Simulation summary

* Ag3Au2Sr3 in Cmcm: r2SCAN meta-GGA elastic constant (C44) 18.4 GPa, elastic constant (C55) 21.1 GPa, elastic constant (C66) 18.7 GPa
* C8H23AgN2O5 in P-1: r²SCAN+rVV10 shifted to the HSE06 gap onset of direct absorption at 1 per μm 5.67 eV, calculated onset above band gap 0.55 eV, onset of direct absorption at 10 per μm 6.90 eV, direct absorption at 589 nm 0.00 per μm, efficiency of an ideal solar cell 0.5 μm thick by direct absorption 0.0 %